| Compound | Space group | Theory | Result |
|---|---|---|---|
| GaGeSe3 | P-31m | r2SCAN+rVV10 | u_rms,∥c(Ga, 298 K) 0.165 angstrom; root-mean-square displacement of gallium perpendicular to the c axis at 298 K 0.107 angstrom; u_rms,∥c(Ge, 298 K) 0.137 angstrom; root-mean-square displacement of germanium perpendicular to the c axis at 298 K 0.089 angstrom; u_rms,∥c(Se, 298 K) 0.138 angstrom; root-mean-square displacement of selenium perpendicular to the c axis at 298 K 0.098 angstrom |
| Ba3GdRe2O9 | P6_3/mmc | r2SCAN meta-GGA | u_rms,∥c(O, 298 K) 0.099 angstrom; root-mean-square displacement of oxygen perpendicular to the c axis at 298 K 0.111 angstrom |
| Bi2Sn2Se5 | P-3m1 | r2SCAN+rVV10 | u_rms,∥c(Bi, 298 K) 0.132 angstrom; root-mean-square displacement of bismuth perpendicular to the c axis at 298 K 0.109 angstrom; u_rms,∥c(Sn, 298 K) 0.136 angstrom; root-mean-square displacement of tin perpendicular to the c axis at 298 K 0.116 angstrom; u_rms,∥c(Se, 298 K) 0.118 angstrom; root-mean-square displacement of selenium perpendicular to the c axis at 298 K 0.100 angstrom |
| Nb4NiP | P4/mcc | r2SCAN meta-GGA | u_rms,∥c(Nb, 298 K) 0.065 angstrom; root-mean-square displacement of niobium perpendicular to the c axis at 298 K 0.061 angstrom; u_rms,∥c(Ni, 298 K) 0.058 angstrom; root-mean-square displacement of nickel perpendicular to the c axis at 298 K 0.062 angstrom; u_rms,∥c(P, 298 K) 0.066 angstrom; root-mean-square displacement of phosphorus perpendicular to the c axis at 298 K 0.064 angstrom |
| KMo5O13 | P2_1 | r2SCAN+U | rms displacement of O along the a axis at 298 K 0.086 angstrom; root-mean-square displacement of oxygen atoms along b at 298 K 0.084 angstrom; u_rms,∥c(O, 298 K) 0.086 angstrom |
| PrCo(CN)6 | P63/mmc | r2SCAN meta-GGA | u_rms,∥c(Pr, 298 K) 0.090 angstrom; root-mean-square displacement of praseodymium perpendicular to the c axis at 298 K 0.092 angstrom; u_rms,∥c(Co, 298 K) 0.087 angstrom; root-mean-square displacement of cobalt perpendicular to the c axis at 298 K 0.096 angstrom; u_rms,∥c(C, 298 K) 0.122 angstrom; root-mean-square displacement of carbon perpendicular to the c axis at 298 K 0.137 angstrom |
| SrAl2H2 | P-3m1 | r2SCAN meta-GGA | u_rms,∥c(Sr, 298 K) 0.113 angstrom; root-mean-square displacement of strontium perpendicular to the c axis at 298 K 0.101 angstrom; u_rms,∥c(Al, 298 K) 0.103 angstrom; root-mean-square displacement of aluminum perpendicular to the c axis at 298 K 0.088 angstrom; u_rms,∥c(H, 298 K) 0.141 angstrom; root-mean-square displacement of hydrogen perpendicular to the c axis at 298 K 0.178 angstrom |
| HoGaO3 | Pnma | r2SCAN meta-GGA | rms displacement of Ho along the a axis at 298 K 0.059 angstrom; root-mean-square displacement of holmium atoms along b at 298 K 0.066 angstrom; u_rms,∥c(Ho, 298 K) 0.066 angstrom; rms displacement of Ga along the a axis at 298 K 0.060 angstrom; root-mean-square displacement of gallium atoms along b at 298 K 0.057 angstrom; u_rms,∥c(Ga, 298 K) 0.059 angstrom |